orthorhombic Ge2HoNi in #63 by GGA-PBEsol → magnetic moment 0.89 μB per atom
tetragonal Al3Co2Mn in #123, (110) slab, 4.0 Å slab by PBEsol+DMFT → calculated E_g 0.00 eV
rhombohedral AlInTe3 in #160 by optB88-vdW → min. optical phonon freq. at Γ (imag. as negative) -55.08 cm^-1
tetragonal Ge3Ir4SiY2 in #115, point defect Vac(Y)⁰, 40-atom simulation cell by LDA → average DOS within approximately ±0.4 eV of the Fermi level 0.510 states/eV per atom
wolframite InNbO4, point defect Lu(Nb), 1 in every 4 substituted by r²SCAN+D3(BJ)-ATM → ΔE_sub 3.64 eV
orthorhombic Ag5Au3 in #25 by GGA-PBEsol → average DOS within approximately ±0.4 eV of the Fermi level 0.286 states/eV per atom
tetragonal CuNi8 in #139, point defect Vac(Ni)⁰ (next to 1 Cu and 11 Ni), 27-atom simulation cell by r²SCAN+rVV10 → average DOS within approximately ±0.4 eV of the Fermi level 1.112 states/eV per atom, spin polarisation near the Fermi level -72.96 %, total magnetization of the cell 16.86 μB, highest spin magnetic moment among all atomic sites 0.821 μB
AgSc6Zr2, (10-10)-oriented film, thickness ≈ 15 Å, indices referred to the ordered cell by HSE → calculated E_g 0.00 eV
rhombohedral O6Pb2RuTa in #148 by r²SCAN+rVV10 → average DOS within approximately ±0.4 eV of the Fermi level 0.279 states/eV per atom, spin polarisation near the Fermi level -88.36 %, highest spin magnetic moment among all atomic sites 0.677 μB
AuAlS2 in R-3m, neutral Au vacancy, 64-atom cell by r²SCAN → average displacement of first-nearest-neighbor atoms away from the defect site -0.090 Å, largest host-atom relaxation distance 0.107 Å
monoclinic AuLa8Zn2 in #12, (110) slab, 10.0 Å slab by GGA-PBEsol → specific surface energy 0.96 J/m2
monoclinic C2Hf2N3Nb3 in #12, (100) slab, 13.8 Å slab by MVS → average DOS within approximately ±0.2 eV of the Fermi level 0.421 states/eV per atom
brownmillerite Ba2In2O5, point defect Ge(In) (6-fold site), 1 in every 8 substituted by GGA-PBEsol → ΔE_sub 0.31 eV
ThIrSi3 in I4mm, (100) surface, 4.2 Å film by r²SCAN+D3(BJ)-ATM+SOC → specific surface energy 1.63 J/m2
rhombohedral In7P5Sb2 in #160, point defect Vac(In)⁰ (site 2 of 7), 42-atom simulation cell by r²SCAN (remark: doubtful: the moment doesn't fit the electron count, so bands are partly filled on this k-mesh) → total magnetization of the cell 2.111 μB, highest spin magnetic moment among all atomic sites 0.365 μB
orthorhombic Ce2Cu2O2STe in #74 by GGA-PBEsol → highest spin magnetic moment among all atomic sites 0.900 μB, enthalpy of mixing ΔH_mix from the P4/nmm end members CeCuOTe and CeCuOS 23.14 meV atom⁻¹
monoclinic Ge3HfN8Si2 in #12, point defect Si(Ge)⁰ (6-fold site), 28-atom supercell, referenced to the pure elements by GGA-PBEsol → E_form -2.38 eV
Ti2Mo2Ru in I4/mmm, (110) surface, 4.4 Å film by r²SCAN → mean distance to the closest neighbouring atom 2.470 Å, distance between the top and bottom atomic planes of the slab 2.043 Å, separation of the closest pair of atoms 2.456 Å
monoclinic O3RuTi in #11, (010) slab, 11.0 Å slab by PBEsol+U → electron affinity 3.75 eV
rhombohedral Br2Cd in #166, ultrathin sheet, number of layers: 4 by MVS → calculated minimum direct energy gap 4.378 eV
Mn3PtN in P-4m2, neutral Mn vacancy (site 2 of 2), 40-atom cell by GGA-PBEsol → average DOS within approximately ±0.4 eV of the Fermi level 0.743 states/eV per atom, spin polarisation near the Fermi level -1.45 %, total magnetization of the cell 3.403 μB, highest spin magnetic moment among all atomic sites 2.649 μB
LaMn2GeSi in I4mm, (100) surface, 6.0 Å film by PBEsol+DMFT → calculated E_g 0.00 eV
monoclinic InScZr4 in #12, point defect Hf(Sc), 1 in every 6 substituted by SevenNet-l3i5 (machine-learned potential) → ΔE_sub 0.22 eV
monoclinic Mo2S3Se3Ta in #8, point defect Vac(Se)⁰ (site 2 of 3), 27-atom simulation cell by r²SCAN+D3(BJ) → average DOS within approximately ±0.4 eV of the Fermi level 0.379 states/eV per atom
tetragonal CoLaSrY2 in #123, point defect Vac(Sr)⁰, 30-atom supercell, referenced to the pure elements by MACE-MPA-0 (machine-learned potential) → E_form 1.10 eV
Sn3Bi6Sb2As in C2/m by r²SCAN → volume per atom 30.9 Å³/atom
rhombohedral Co3Ni4Pd in #160, point defect Cu(Ni) (site 2 of 4), 25% Cu substitution by GGA-PBEsol → average DOS within approximately ±0.4 eV of the Fermi level 1.123 states/eV per atom, spin polarisation near the Fermi level -60.74 %, total magnetization of the cell 7.051 μB, highest spin magnetic moment among all atomic sites 1.808 μB
rhombohedral In8Pt6Si in #148 by AM05 → volume per atom 19.4 Å³/atom
tetragonal Ni2Si2Zr in #139, point defect Li(Si), 1 in every 10 substituted by HSE → average DOS within approximately ±0.4 eV of the Fermi level 0.436 states/eV per atom
tetragonal P5Ti4 in #87 by PBEsol+DMFT → maximum dynamically screened moment of a d shell in the paramagnetic state 0.074 μB, highest instantaneous on-site magnetic moment of the d electrons 1.562 μB, quasiparticle mass enhancement 1.108
tetragonal Ni6Sb in #123, point defect Cu(Ni) (site 2 of 3), 1 in every 24 substituted by GGA-PBEsol → ΔE_sub -0.01 eV
Hf2Ni4ZnIn in P-3m1 by MACE-MPA-0 (machine-learned potential) → formation energy per atom -0.41 eV atom⁻¹